Computed values

We ran PBEsol on a neutral La vacancy defect (Va<sub>La</sub>) in LaVO<sub>4</sub> (space group I4<sub>1</sub>/a) (48-site supercell, all Δμ = 0 relative to the elemental phases) and found that its defect formation enthalpy ΔH<sub>f</sub> is 14.66 eV.
We ran PBEsol on a TiIrZn<sub>2</sub>(010) slab (space group P2<sub>1</sub>/m) (d<sub>slab</sub> = 8.5 Å) and found that its electronic density of states near the Fermi level (within about 0.2 eV) is 0.632 states/eV per atom.
When As substituting for Ge in Cr3Ge (space group Pm-3n) (1 in 8) is calculated with OFR2, the electronic density of states near the Fermi level (within about 0.4 eV) is 0.777 states/eV per atom.
We ran PBEsol on LaYAu<sub>8</sub>Ag<sub>4</sub> (space group P4/mmm) and found that its electronic density of states near the Fermi level (within about 0.4 eV) is 0.475 states/eV per atom and its mixing enthalpy with respect to I4/mmm LaAu<sub>4</sub>Ag<sub>2</sub> and I4/mmm YAu<sub>4</sub>Ag<sub>2</sub> is 0.629 meV atom⁻¹.
We ran r²SCAN on Pd<sub>2</sub>Co<sub>2</sub>Ni<sub>2</sub>Ge<sub>3</sub> (space group Amm2) (remark: doubtful) and found that its cell parameter along the b axis is 10.58 Å and its c is 6.227 Å.
When Ag<sub>2</sub>Cu<sub>5</sub> (space group R-3m) is calculated with EAM (force field), the Voigt–Reuss–Hill shear modulus is 48.17 GPa, the VRH-averaged elastic modulus E is 130.0 GPa, the C11 is 246.6 GPa, the C12 is 119.2 GPa, the C13 is 91.81 GPa and the C33 is 207.9 GPa.
When a Pt<sub>3</sub>Cu<sub>2</sub>(10-10) slab (space group P-3m1) (d<sub>slab</sub> = 9.4 Å) is calculated with HISS, the vacuum work function is 4.89 eV.
We ran MACE-MPA-0 (machine-learned potential) on Fe substituting for Pd in CoPdNi2 (space group P-6m2) (1 in 9) and found that its substitutional energy is -0.41 eV.
We ran PBEsol on neutral Nb on the Ta site (Nb<sub>Ta</sub>) in TaNb<sub>5</sub>C<sub>3</sub> (space group R3) (supercell of 36 atoms) (remark: doubtful: the average over energy may be far from the value at the Fermi level itself, and can even change the other way) and found that its electronic density of states near the Fermi level (within about 0.4 eV) is 0.487 states/eV per atom.
When EuZn<sub>2</sub>Si<sub>2</sub> (space group Fmmm) is calculated with BLYP+U+SOC, the net spin moment is 1.39 Bohr magnetons per atom.
We ran PBEsol on a MnFe<sub>4</sub>(0001) slab (space group R-3m) (d<sub>slab</sub> = 8.0 Å) and found that its theoretical energy band gap is 0.00 eV.
When vanadium on the Sr site in tetragonal perovskite SrHfO<sub>3</sub> (1 out of 8) is calculated with r2SCAN+D3(BJ) (remark: doubtful: the cell's symmetry or starting geometry may have kept it from a lower structure), the substitutional energy is 4.92 eV.
When Sb on the Nb site (Sb<sub>Nb</sub>) in cubic Laves phase NbCr<sub>2</sub> (1 out of 8) is calculated with MS1, the substitutional energy is -0.20 eV.
We ran HISS on Mn on the Ta site (Mn<sub>Ta</sub>) in trirutile NiTa<sub>2</sub>O<sub>6</sub> (1 out of 8) and found that its theoretical width of the largest electronic gap close to E<sub>F</sub> is 2.369 eV, its theoretical energy of the lowest unoccupied state relative to the highest occupied state is 0.205 eV and its maximum local spin moment is 2.887 μB.
When a MgCdSeTe(010) slab (space group Cc) (d<sub>slab</sub> = 17.6 Å) is calculated with PBEsol, the ionisation energy is 5.76 eV.
When Bi on the Sb site (Bi<sub>Sb</sub>) (site 2 of 4) in In<sub>3</sub>Ga<sub>2</sub>PSb<sub>4</sub> (space group R3m) (1 out of 16) is calculated with PBEsol, the electronic density of states near the Fermi level (within about 0.4 eV) is 0.112 states/eV per atom.
We ran HSE06 on the (100) surface of TbNi2Ge2 (space group I4/mmm) (4.0 Å film) (remark: doubtful: it includes the strain energy of another functional's geometry) and found that its specific surface energy is 0.92 J/m2.
We ran HSE06 on Pt2Pd8Bi (space group C2/m) and found that its electronic density of states near the Fermi level (within about 0.4 eV) is 0.815 states/eV per atom.
We ran r2SCAN+SOC on the (110) surface of MgZr2Pt (space group P4mm) (11.7 Å film) and found that its electronic density of states near the Fermi level (within about 0.2 eV) is 0.684 states/eV per atom.
We ran PBEsol on a neutral H interstitial in NaHgBiF6 (space group P3) (27-atom cell) and found that its maximum displacement of a host atom from its unrelaxed position is 0.524 Å.
We ran r2SCAN+D3(BJ) on Ta on the Zr site (Ta<sub>Zr</sub>) in ZrMoS<sub>2</sub>Te<sub>2</sub> (space group Cm) (Ta doping level: 25%) and found that its a is 13.22 Å, its cell parameter along the b axis is 3.504 Å, its c is 6.107 Å, its average distance from the dopant site to its 3 nearest neighbors is 2.439 Å and its change in average atomic volume is -1.284 %.
When a two-dimensional crystal of Mg<sub>2</sub>NiBr<sub>6</sub> (space group C2/m) (1 layer thick) is calculated with HSE06+D3, the maximum local spin moment is 1.615 μB.
When the (110) surface of YCuP (space group I41md) (6.9 Å film) is calculated with HSE06, the vacuum work function is 3.34 eV.
When Hf substituting for Ti in TiRuAl5 (space group P4/mmm) (1 in 4) is calculated with r²SCAN, the electronic density of states near the Fermi level (within about 0.4 eV) is 0.383 states/eV per atom.
As measured, FeGe (B20, P213) has a saturation moment per atom of 0.5 μB (bulk, field-saturated helimagnet). When hexagonal FeGe is calculated with HSE12s, the net spin moment is 1.32 Bohr magnetons per atom.
In the lab, Ni2Si (Pnma) shows a work function of 4.79 eV (polycrystal). We ran r2SCAN+rVV10 on a Ni<sub>2</sub>Si(111) slab (space group Fm-3m) (d<sub>slab</sub> = 15.2 Å) and found that its vacuum work function is 4.57 eV.
When La<sub>3</sub>Al<sub>2</sub> (space group P4/mbm) is calculated with HSE06, the heat of formation is -0.35 eV/atom.
We ran SCAN on Ti<sub>2</sub>GeN (space group P6<sub>3</sub>/mmc) and found that its electronic density of states near the Fermi level (within about 0.4 eV) is 0.503 states/eV per atom.
We ran r2SCAN+SOC on a PdAg<sub>2</sub>GaF<sub>6</sub>(110) slab (space group P-1) (d<sub>slab</sub> = 12.9 Å) (remark: doubtful: the cells may differ in a second way, such as a distortion that only some of them made, so their differences needn't come from the stated change) and found that its electronic density of states near the Fermi level (within about 0.2 eV) is 0.350 states/eV per atom.
When a CuIn<sub>2</sub>AsS<sub>2</sub>(100) slab (space group I-4m2) (d<sub>slab</sub> = 6.1 Å) is calculated with rev-vdW-DF2 (remark: doubtful), the vacuum work function is 4.67 eV.
When vanadium on the As site (3-fold site) in As<sub>2</sub>Se<sub>3</sub> (space group C2/m) (1 out of 12) is calculated with r2SCAN+rVV10, the substitutional energy is -1.30 eV.
When NbSnS<sub>2</sub>Se<sub>2</sub> (space group P-3m1) is calculated with HSE12s, the electronic density of states near the Fermi level (within about 0.4 eV) is 0.257 states/eV per atom.